Simulation summary

compound	symmetry	functional	result
MnAlPa2O8	C2/m	r2SCAN	mean atomic volume 12.7 Å³ per atom
Cu2 O5 Ru1	C2/m	r2SCAN	calculated band-gap energy 0.06 eV
B2 O4 Sr1	Cccm	r2SCAN with spin–orbit coupling	spin splitting ΔE_VB 0.00 meV; valence-band spin-splitting strength α_v 0.00 eV Å; spin splitting of the conduction band 0.00 meV; SOC-induced spin-splitting parameter α (conduction band) 0.00 eV Å
Au2 Cu2 Pd1 Zn2	C2/m	r2SCAN	average imaginary part of the interband relative permittivity (800–2500 nm) 25
Al1 In1 Mg1 Se4	I-4	r2SCAN+rVV10	elastic stiffness constant C11 50.1 GPa; elastic stiffness constant C12 23.3 GPa; elastic stiffness constant C13 32.1 GPa; elastic stiffness constant C33 49.6 GPa; elastic stiffness constant C44 28.3 GPa; elastic stiffness constant C66 22.0 GPa
Sr2CrZrO6	I4/m	r2SCAN+U	minimum Cr–O interatomic distance 1.89 Å; minimum Zr–O interatomic distance 2.07 Å; minimum Sr–O interatomic distance 2.63 Å
ScNiCuAl	F-43m	r2SCAN	scandium 3d density of states at the Fermi energy per eV per scandium atom 0.73; nickel 3d density of states at the Fermi energy per eV per nickel atom 0.58; copper 3d density of states at the Fermi energy per eV per copper atom 0.15; aluminum 3p density of states at the Fermi energy per eV per aluminum atom 0.45
Cu3 Mg1 Ni4 O12	Im-3	r2SCAN+U	Ni-site field-gradient asymmetry parameter 0.00; modulus of the nickel nuclear quadrupole coupling e²Qq/h 6.92 MHz; position of the highest-frequency peak in the nickel NQR spectrum 3.46 MHz; V_zz(O) -14.9 ×10²¹ V/m²; O-site field-gradient asymmetry parameter 0.18; modulus of the oxygen nuclear quadrupole coupling e²Qq/h 9.20 MHz
Ag1 Al2 La8	Immm	r2SCAN	mean Bader atomic volume of lanthanum 30.4 Å³; mean Bader atomic volume of silver 34.6 Å³; mean Bader atomic volume of aluminum 33.5 Å³
Ce2 Mn1 Rb2 Se6	C2/m	HSE06	calculated minimum vertical gap between the valence and conduction bands 1.43 eV
C8H13Br2NO4	P2_1	r2SCAN+rVV10	pressure coefficient of the band gap dE_g/dP -119 meV/GPa; calculated volumetric deformation potential of the energy gap 1.38 eV; calculated logarithmic volume derivative of the minimum direct bandgap 1.35 eV; bulk modulus under hydrostatic loading 11.6 GPa
Ag1 Cu2 La5	I4/mcm	r2SCAN	N(E_F) 1.08 per eV per atom
La6YAg5	Cmmm	r2SCAN	spectral width of the hyperbolic regime 0.00 eV; average imaginary part of the interband relative permittivity (800–2500 nm) 49
Cl12 Ge5 Mn1	C2/m	r2SCAN+U+rVV10	mean atomic volume 24.9 Å³ per atom
Mo5 Nb6 Ti1	Cmmm	r2SCAN	σ_abs/V for a small spherical nanoparticle in water at λ = 400–700 nm 12 μm²/μm³; σ_abs/V for a small spherical nanoparticle in water at λ = 700–1350 nm 3.9 μm²/μm³
Cl5 Cs3 Mn1	I4/mcm	r2SCAN+U+rVV10	bulk elastic modulus 16 GPa